Calculated properties

crystal & symmetry & theory & N(E$_{F}$) [per eV per atom] \\
\hline
TiNbGe & P4/nmm & r²SCAN & 0.48 \\
TiRhPt & P63/mmc & r²SCAN & 0.62 \\
MgZr$_{8}$ & I4/mmm & r²SCAN & 0.99 \\
La$_{3}$RuCu & C2/m & r²SCAN & 0.67 \\
Ca$_{6}$Au$_{5}$ & Immm & r²SCAN & 0.73 \\
ordered BaTa$_{0.5}$Nb$_{0.5}$O$_{3}$ & Fm-3m & r²SCAN & 0.29 \\
ScZrIn2 & Pmmm & r²SCAN & 0.51 \\
Ce$_{2}$PdGa$_{12}$ & P4/nbm & r²SCAN & 0.31 \\
CuNi$_{3}$O$_{6}$ & Cmmm & r²SCAN+U & 0.12 \\
YCuZnIn & F-43m & r²SCAN & 0.26 \\
HfNi$_{2}$ZnAl$_{4}$ & I4/mmm & r²SCAN & 0.38 \\
La$_{3}$Cu$_{2}$In$_{3}$ & P-62m & r²SCAN & 0.58 \\
Sc$_{4}$MgRh$_{2}$ & R-3m & r²SCAN & 0.76 \\
Ba$_{2}$AgZn$_{6}$Al & C2/m & r²SCAN & 0.44 \\
Ti$_{3}$Pd$_{2}$Al$_{3}$ & Pmmm & r²SCAN & 0.54 \\
Sc$_{4}$AgInGa$_{2}$ & R-3m & r²SCAN & 0.72 \\
NbCo$_{2}$Cu & P4/mmm & r²SCAN & 0.15 \\
Y$_{3}$NiGa$_{2}$ & Pnma & r²SCAN & 0.78 \\
CaYAuSe$_{3}$ & P2$_{1}$/m & r²SCAN & 0.009 \\
LaYAg & Cmcm & r²SCAN & 0.94 \\
UHTeI & R3m & r²SCAN+rVV10 & 0.079 \\
Pd14FeNb & No. 123 & r²SCAN & 0.86 \\
Ti$_{5}$Tc$_{4}$Cu & P4/mmm & r²SCAN & 0.83 \\
Y$_{3}$Mg$_{3}$Ag$_{2}$Al & P-62m & r²SCAN & 0.65 \\